Calculated properties

[r2SCAN] zinc oxide (F-43m, no. 216), uniaxially strained by +2.4% along [110], zero transverse strain: directionally averaged hole effective mass (harmonic mean) = 0.504 m_e, E_strained − E_unstrained = 4.654 meV/atom, uniaxial stress (+ tensile, − compressive) = 5.320 GPa; vs experiment: unstrained ZnO (P63mc): hole mass 0.59 m_e (overall value)
[RPBE] rhombohedral KNbO3 (R3m), -2.25% biaxial strain in the (0001) plane (remark: doubtful): directionally averaged hole effective mass (harmonic mean) = 1.839 m_e
[LAK] zinc-blende ZnTe, (001) plane strained biaxially by -0.5%: directionally averaged hole effective mass (harmonic mean) = 0.236 m_e, E_strained − E_unstrained = 0.564 meV/atom, average in-plane normal stress (+ tensile, − compressive) = -0.555 GPa; vs experiment: unstrained ZnTe (zincblende, F-43m): hole mass 0.6 m_e
[PBEsol] SiGe (Pmma), -0.5% biaxial strain in the (001) plane (remark: doubtful: the gap is so narrow that the bands may be inverted): directionally averaged hole effective mass (harmonic mean) = 0.139 m_e
[optB88-vdW] B1 lithium chloride: directionally averaged hole effective mass (harmonic mean) = 1.354 m_e
[GLLB-SC] 3C-silicon carbide, pressure: 9 GPa: directionally averaged hole effective mass (harmonic mean) = 0.520 m_e; vs experiment: SiC (3C, F-43m) at ambient pressure: hole mass 0.45 m_e
[PW91] antifluorite lithium selenide, pressure: 1.5 GPa: directionally averaged hole effective mass (harmonic mean) = 0.575 m_e
[LAK] SrGaSnH (P3m1): directionally averaged hole effective mass (harmonic mean) = 0.085 m_e
[r2SCAN] HfNiGe (F-43m), -3.6% biaxial strain in the (001) plane: directionally averaged hole effective mass (harmonic mean) = 0.465 m_e, E_strained − E_unstrained = 44.46 meV/atom, average in-plane normal stress (+ tensile, − compressive) = -12.47 GPa
[PBEsol] AlBN2 (P-4m2, no. 115), (110) plane strained biaxially by -2%: directionally averaged hole effective mass (harmonic mean) = 0.696 m_e, Hill shear modulus = 181.2 GPa, Young's modulus (Voigt–Reuss–Hill average) = 450.2 GPa, E_strained − E_unstrained = 9.696 meV/atom, average in-plane normal stress (+ tensile, − compressive) = -9.803 GPa
[GLLB-SC] Cd2TeS (Cm, no. 8): directionally averaged hole effective mass (harmonic mean) = 0.354 m_e
[PBEsol+U] ZnMgO2 (P-6m2, no. 187), (0001) plane strained biaxially by -2%: directionally averaged hole effective mass (harmonic mean) = 1.088 m_e, E_strained − E_unstrained = 7.924 meV/atom, average in-plane normal stress (+ tensile, − compressive) = -5.933 GPa
[rVV10] YRbS2 (R-3m, no. 166): directionally averaged hole effective mass (harmonic mean) = 0.561 m_e
[PBEsol] KLaTe2 (R-3m): directionally averaged hole effective mass (harmonic mean) = 0.464 m_e
[PBE+D3(BJ)] In2AlP2As (I-4m2, no. 119): directionally averaged hole effective mass (harmonic mean) = 0.179 m_e
[PBE+D3(BJ)] HgMgS2 (P-4m2, no. 115), uniaxially strained by -3% along [001], zero transverse strain: directionally averaged hole effective mass (harmonic mean) = 0.352 m_e, E_strained − E_unstrained = 4.190 meV/atom, uniaxial stress (+ tensile, − compressive) = -1.894 GPa